DFT results

Compound & Space group & System & Theory & Remark & Result \\
\hline
MgZnO2 (Pmc21) with Zr on 6.25% of the Zn sites (1.3×10²¹ cm⁻³) & - & ordered alloy, periodic array of neutral dopants, at the undoped r2SCAN lattice, no spin-orbit coupling & r2SCAN & not checked against measurements & center of gravity of the zirconium d level in the conduction band referenced to the valence band maximum 5.55 eV; onset of the Zr d band within the conduction band, measured from the valence band top 5.02 eV; energy above the valence band edge of the top of the Zr d level in the conduction band 6.28 eV; degree of filling of the Zr d-derived band lying in the conduction band 0.0 %; dopant (Zr) contribution to the Zr d level within the conduction band (CB) 53 % \\
Si & - & Pt_Si-Sn_Si associate, charge -1, spin 1/2, about C1 symmetry, nucleus: Si with 1 Pt at 2.31 Å and 3 Si at 2.33 to 2.37 Å, 2.31 Å from the atom with the most spin & DD-PBE0 on HSE06 geometries & sensitive to the k-mesh & site spin magnetisation (Voronoi-cell integration) 0.155 electrons \\
gaseous Sn(OH)(iPr-amd) & - & name: (N,N'-diisopropylacetamidinato)(hydroxo)tin & r²SCAN-D4//ωB97X-D3(BJ) & not checked against measurements; the ion is at best metastable & vertical detachment energy (VDE) of the anion 0.97 eV \\
4H-SiC & P6₃mc & Al_Si-Sc_Si associate, 4H polytype, charge -1, spin 1/2, on the hexagonal site of Si and the quasi-cubic site of Si, about Cs symmetry, nucleus: Si with 4 C at 1.87 to 1.89 Å, 4.5 Å from the atom with the most spin, mean of 2 alike & DD-PBE0 on HSE06 geometries & - & site spin magnetisation (Voronoi-cell integration) 0.009 electrons \\